[HSE06] ferroelectric orthorhombic hafnia, C_O, charge -1, spin 1/2, on the O site with 4 Hf at a mean 2.18 Å, about C1 symmetry, nucleus: O with 4 Hf at 2.14 to 2.25 Å, 2.52 Å from the atom with the most spin (remark: the electron may be partly the host's own): isotropic ¹⁷O hyperfine coupling a = -29.5 MHz, axial ¹⁷O hyperfine coupling b (A∥ = a + 2b) = -9.70 MHz, quadrupole coupling eQVzz/h of ¹⁷O = 1.05 MHz, field-gradient asymmetry η = 0.73, net spin on the atom (in its Voronoi cell) = 0.063 electrons, net s spin on the atom (in its PAW sphere) = 0.004 electrons
[HSE06] beta-gallium(III) oxide, Ga_i, charge +2, spin 1/2, about Cs symmetry, nucleus: O with 3 Ga at 1.80 to 1.92 Å, 5.07 Å from the atom with the most spin, mean of 2 alike (remark: this charge is never the stable one): isotropic ¹⁷O hyperfine coupling a = -3.92 MHz, axial ¹⁷O hyperfine coupling b (A∥ = a + 2b) = -0.42 MHz, quadrupole coupling eQVzz/h of ¹⁷O = 6.74 MHz, field-gradient asymmetry η = 0.04, net spin on the atom (in its Voronoi cell) = 0.002 electrons, net p spin on the atom (in its PAW sphere) = 0.002 electrons
[DD-PBE0 on HSE06 geometries] alpha-Al2O3 [R-3c], interstitial O, charge +2, spin 1, about C1 symmetry, nucleus: O with 4 Al at 1.83 to 2.04 Å, 4.7 Å from the atom with the most spin (remark: a lower, rearranged state exists; the ground state is unsure): isotropic ¹⁷O hyperfine coupling a = -3.21 MHz, axial ¹⁷O hyperfine coupling b (A∥ = a + 2b) = -3.79 MHz, quadrupole coupling eQVzz/h of ¹⁷O = 2.28 MHz, net spin on the atom (in its Voronoi cell) = 0.040 electrons
[PBEsol on HSE06 geometries] IGZO [P2/m], Hf_In–O_i center, Ga and Zn ordered in rows, charge 0, spin 1/2, on the In site with 6 O at a mean 2.19 Å, about Cs symmetry, nucleus: O with 1 Zn at 1.98 Å and 3 In at 2.09 to 2.21 Å, 2.51 Å from the atom with the most spin, mean of 2 alike (remark: this charge is never the stable one): isotropic ¹⁷O hyperfine coupling a = -15.0 MHz, axial ¹⁷O hyperfine coupling b (A∥ = a + 2b) = -6.39 MHz, quadrupole coupling eQVzz/h of ¹⁷O = 1.33 MHz, net spin on the atom (in its Voronoi cell) = 0.039 electrons
[DD-PBE0 on HSE06 geometries] α-quartz silicon dioxide [P3221], V_O–V_O center, charge +1, spin 1/2, about C1 symmetry, nucleus: O with 2 Si at 1.61 to 1.64 Å, 1.64 Å from the atom with the most spin, the higher in isotropic coupling's size of 2 such (remark: this charge is never the stable one): isotropic ¹⁷O hyperfine coupling a = -55.2 MHz, axial ¹⁷O hyperfine coupling b (A∥ = a + 2b) = -7.31 MHz, quadrupole coupling eQVzz/h of ¹⁷O = -5.43 MHz, net spin on the atom (in its Voronoi cell) = 0.052 electrons
[r²SCAN on HSE06 geometries] zincite (zinc(II) oxide), N_O–V_Zn center, charge 0, spin 1/2, about C1 symmetry, nucleus: O with 4 Zn at 1.96 to 2.02 Å, 3.0 Å from the atom with the most spin (remark: this charge is never the stable one; in a test radical the isotropic part was over 25% off the all-electron value): isotropic ¹⁷O hyperfine coupling a = -14.6 MHz, axial ¹⁷O hyperfine coupling b (A∥ = a + 2b) = -3.47 MHz
[HSE06] monoclinic zirconium dioxide, N_i, charge -2, spin 1/2, about C1 symmetry, nucleus: O with 4 Zr at 2.11 to 2.27 Å, 2.67 Å from the atom with the most spin (remark: this charge is never the stable one): isotropic ¹⁷O hyperfine coupling a = -10.5 MHz, axial ¹⁷O hyperfine coupling b (A∥ = a + 2b) = -2.39 MHz, quadrupole coupling eQVzz/h of ¹⁷O = -0.89 MHz, field-gradient asymmetry η = 0.46, net spin on the atom (in its Voronoi cell) = 0.013 electrons, net s spin on the atom (in its PAW sphere) = 0.001 electrons
[r²SCAN on HSE06 geometries] ordered Hf0.5Zr0.5O2 [Pc], O_i, polar orthorhombic phase, Hf and Zr in alternate (001) planes, charge -1, spin 1/2, about C1 symmetry, nucleus: O with 1 O at 2.00 Å, 2 Zr at 2.07 to 2.09 Å and 1 Hf at 2.33 Å, part of the defect, 2.0 Å from the atom with the most spin (remark: this charge is never the stable one; in a test radical the isotropic part was over 25% off the all-electron value): isotropic ¹⁷O hyperfine coupling a = -98.6 MHz, axial ¹⁷O hyperfine coupling b (A∥ = a + 2b) = -61.3 MHz